Simulation summary

Q: What does ωB97X-D3(BJ) give for gaseous Ir(acac)(chd) (name: (acetylacetonato)(1,3-cyclohexadiene)iridium)?
A: The Hirshfeld charge on the Ir atom is 0.17 e, the Hirshfeld charge on the acetylacetonato ligand is -0.16 e and the Hirshfeld charge on the 1,3-cyclohexadiene ligand is -0.02 e.

Q: What does r2SCAN-D4/SMD//B3LYP-D4 give for the aqueous cleavage of the Si-H bond of SiH(SiH3)2-H (a cluster model of silicon) by HF2⁻ (2 further explicit waters, etchant at 1 mol/L, associative path) (remark: this method missed its lab check; the change with temperature is unreliable)?
A: The log10 of the Eyring rate per bond in s⁻¹ (80 °C, 1 mol/L of etchant) is 0.8.

Q: What does PBEsol ΔSCF on r2SCAN+rVV10 geometries give for a surface Ru atom (bonded to H, 6 Al and 4 Ru; level with the adsorbate-free surface's top heavy atom; one of 2 alike) beside intact adsorbed ZrCp(NMe2)3 on RuAl(110) (clean surface) (surface coverage 1.00 nm⁻²) (remark: its lab check passed, but had no case like this)?
A: The core-level Ru 3d5/2 binding-energy shift (relative to the substrate's own line) is -0.12 eV.

Q: What does LAK on r2SCAN geometries give for an O atom (bonded to 1 Ga and 2 Zn; 3.88 Å from the defect) at an O vacancy holding two H (charge +2; as one H on metal and a hydroxyl; the missing O was bonded to 2 Ga and 1 Zn; nearest metals Ga at 1.7 Å, Ga at 2.1 Å, Zn at 2.2 Å, Zn at 3.3 Å and Zn at 3.5 Å) in Ga-Zn-O in the amorphous phase (Ga:Zn at. ratio 1:1) (remark: such values missed their lab check; a learned potential made the glass; the sign means little, as η is near 1)?
A: The quadrupole coupling C_Q of ¹⁷O is -3.87 MHz.